Calculated properties

According to DFT-HSE06, KY(CO3)F2 (R3m, No. 160) has a computed lowest direct bandgap of 7.54 eV.